Relaxed structures from a DFT study of the gas-phase silylation Sc(Me-amd)Cp2 + SiH4 → Sc(SiH3)Cp2 + HMe-amd; HMe-amd: N,N'-dimethylacetamidine, Me-amd: N,N'-dimethylacetamidinate

They can include metastable forms and fragments. Learned potentials proposed many of the starting structures.

The products' complex (14 C, 23 H, 2 N, 1 Sc and 1 Si atoms, singlet), relaxed in ωB97X-D3(BJ):
41
pbc="F F F"
Sc 0.71 0.189 0.777
C 0.435 1.459 -2.095
H -0.154 2.363 -2.329
H 0.764 1.007 -3.047
H 1.338 1.787 -1.564
N -0.3 0.515 -1.261
C -1.32 -0.092 -1.789
C -1.82 0.225 -3.176
H -1.938 1.31 -3.299
H -2.777 -0.259 -3.398
H -1.082 -0.112 -3.92
N -1.942 -1.066 -1.098
C -3.155 -1.769 -1.468
H -3.391 -2.464 -0.651
H -4.014 -1.088 -1.59
H -3.029 -2.358 -2.39
C 2.448 -0.866 -0.651
H 2.696 -0.416 -1.614
C 1.463 -1.861 -0.424
H 0.809 -2.301 -1.177
C 1.464 -2.171 0.956
H 0.843 -2.919 1.447
C 2.439 -1.356 1.586
H 2.67 -1.349 2.651
C 3.055 -0.559 0.588
H 3.848 0.171 0.747
C 1.673 2.418 1.127
H 2.499 2.75 0.495
C 1.795 1.742 2.37
H 2.727 1.428 2.838
C 0.499 1.518 2.878
H 0.252 1.002 3.806
C -0.435 2.077 1.963
H -1.519 2.055 2.068
C 0.289 2.643 0.895
H -0.144 3.154 0.036
Si -1.228 -1.13 2.174
H -0.595 -1.658 3.433
H -1.571 -1.249 -0.171
H -2.436 -0.386 2.679
H -1.864 -2.384 1.599
